Computed values

With r2SCAN, we obtain for Li2Mg6Pd [P-3m1, trigonal] an occupation n_4d per Pd atom of 9.7 and a mean energy of the filled palladium 4d states measured from the Fermi level of -2.98 eV.
With r2SCAN+rVV10, we obtain for CsAgGa2Cl8 [P-3] an occupation n_4p per Ga atom of 1.5, an occupation n_3p per Cl atom of 5.4 and an occupied Cl 3p band centre relative to the VBM of -2.36 eV.
With r2SCAN, we obtain for BaLaCdTaO6 [Cm, monoclinic] a hull distance of 32 meV/atom, an atomization energy per atom of 6.21 eV per atom, a volumetric mass density of 7.66 g/cm³ and a formation energy per atom including spin-orbit coupling of -3.002 eV per atom.
Calculations on TaV5Mo4 [P4/mmm, tetragonal] with r2SCAN yield an occupation n_5d per Ta atom of 4.1, a mean energy of the filled tantalum 5d states measured from the Fermi level of -1.88 eV, an occupation n_3d per V atom of 3.9, a mean energy of the filled vanadium 3d states measured from the Fermi level of -1.53 eV, an occupation n_4d per Mo atom of 5.4 and a mean energy of the filled molybdenum 4d states measured from the Fermi level of -2.12 eV.
With r2SCAN, we obtain for Sc2Fe3Ga4 [Fmmm] an unscreened plasma frequency of 3.90 eV, a root-mean-square Fermi velocity of 4.12 ×10⁵ m/s, a product of electrical resistivity ρ and carrier mean free path λ of 15.5 ×10⁻¹⁶ Ω m², a plasma frequency along the direction where it is lowest of 3.81 eV, a Drude plasma energy (maximum over directions) of 4.05 eV and a figure of merit ρλ along the optimal transport axis of 15.5 ×10⁻¹⁶ Ω m².
Calculations on YTaFe [P4/nmm, tetragonal] with r2SCAN yield a mean interband ε″ (800–2500 nm) of 24.
Calculations on CaMgAl3 [I-4m2] with r2SCAN yield a ratio of absorption cross-section to particle volume for a small sphere suspended in water at wavelengths of 400 to 700 nm of 9.6 μm²/μm³ and a ratio of absorption cross-section to particle volume for a small sphere suspended in water at wavelengths of 700 to 1350 nm of 4.8 μm²/μm³.
Calculations on C16H12N2O [P1, triclinic] with r2SCAN+rVV10 yield an elastic stiffness constant C24 of -2.6 GPa, an elastic stiffness constant C25 of -2.6 GPa, an elastic stiffness constant C26 of -0.6 GPa, an elastic stiffness constant C34 of 0.5 GPa, an elastic stiffness constant C35 of 0.2 GPa and an elastic stiffness constant C36 of 0.6 GPa.
Calculations on Nb3Mo2Rh [Cmmm, orthorhombic] with r2SCAN yield an unscreened free-electron (Drude) plasma energy of 3.49 eV, a minimum unscreened ħω_p over polarizations of 3.30 eV, a lowest volume plasmon energy E_p of 11.65 eV, a localized surface plasmon resonance quality factor −ε_1/ε_2 at 633 nm of 0.31, an opaque-surface solar absorptance α_sol of 33 % and a visible light transmittance of a 10 nm film of 12 %.
Calculations on Cu2HgGeTe3S [Cm, monoclinic] with r2SCAN+rVV10 yield a L* of 64, a colour parameter a* of 1, a colour coordinate b* of -2 and a C* value in CIELAB color space of 2.
Calculations on pyrite-type RuS2 [Pa-3, cubic] with r2SCAN yield an occupation n_4d per Ru atom of 7.1, an occupied Ru 4d band centre relative to the VBM of -1.71 eV, an occupation n_3p per S atom of 4.2 and an occupied S 3p band centre relative to the VBM of -4.40 eV.
With r2SCAN, we obtain for LaMg5Ir2 [Immm, orthorhombic] an unscreened plasma frequency of 4.13 eV, a root-mean-square Fermi velocity of 6.14 ×10⁵ m/s, a product of electrical resistivity ρ and carrier mean free path λ of 18.7 ×10⁻¹⁶ Ω m², a plasma frequency along the direction where it is lowest of 3.97 eV, a Drude plasma energy (maximum over directions) of 4.29 eV and a figure of merit ρλ along the optimal transport axis of 16.2 ×10⁻¹⁶ Ω m².
Calculations on Ba5Sn2P6 [Pbam, orthorhombic] with r2SCAN+rVV10 shifted to the HSE06 gap yield a RI (long-wavelength limit) of 3.01, a high-frequency dielectric constant of 9.07, a 589 nm refractive index of 3.48, a Δn (long-wavelength limit) of 0.054, a 589 nm birefringence of 0.311 and a photon energy hν at the 1 per micron onset of direct absorption of 1.10 eV.
Calculations on Lu2HgS4 [Fd-3m, cubic] with r2SCAN yield a Bader partial charge averaged over Lu sites of 2.00 e, a Bader partial charge averaged over Hg sites of 0.69 e and a Bader partial charge averaged over S sites of -1.17 e.
With r2SCAN, we obtain for Y2Sc5Ir3 [Cmc21, orthorhombic] a formation energy per atom of -0.8 eV per atom.
With r2SCAN, we obtain for Ba10CuZn4W5O30 [C2/m, monoclinic] an electron effective mass along the b axis of 2.7 m0.
With r2SCAN+rVV10, we obtain for PtS2 [P63mc, hexagonal] a calculated direct band gap with SOC of 1.29 eV.
With r2SCAN, we obtain for Sc5Si2Se2 [Cmce, orthorhombic] a shear modulus of elasticity of 52.5 GPa, a Young's modulus of 131 GPa, a Poisson coefficient of 0.25, a volumetric mass density of 4.20 g/cm³, a bulk modulus −V(∂P/∂V) of 87.3 GPa and an A^U of 0.38.
Calculations on CaIn2Bi2 [P63/mmc] with r2SCAN+rVV10 yield a formation energy per atom of -0.4 eV per atom.
With r2SCAN+U, we obtain for RbMnCl3·2H2O [P-1, triclinic] a m*_h (12° off [1−1−1]) of 21 m0 and a m*_h (13° off [110]) of 37 m0.
Calculations on Ca2Pd3Ga4 [Fmmm, orthorhombic] with r2SCAN yield an ε_2 at 0.5 eV excluding the intraband (Drude) term of 88, an ε_2 at 0.75 eV excluding the intraband (Drude) term of 63, an ε_2 at 1 eV excluding the intraband (Drude) term of 47, an ε_2 at 1.25 eV excluding the intraband (Drude) term of 36, an ε_2 at 1.5 eV excluding the intraband (Drude) term of 27 and an ε_2 at 2 eV excluding the intraband (Drude) term of 14.
With r2SCAN, we obtain for EuCuTeF [P4/nmm, tetragonal] a saturation magnetization of 1.01 T.
With r2SCAN + SOC, we obtain for C12H14N2S6 [P-1, triclinic] a spin-splitting energy ΔE (VB) of 0.00 meV, a coefficient α of the SOC-induced valence-band spin splitting of 0.00 eV Å, a conduction-band spin splitting of 0.00 meV and a linear spin-splitting coefficient of the conduction band of 0.00 eV Å.
With r2SCAN, we obtain for Hf2CrB2 [P4/mbm] a minimum B–B interatomic distance of 1.86 Å, a d_NN(Hf–B) of 2.49 Å and a d_NN(Cr–B) of 2.50 Å.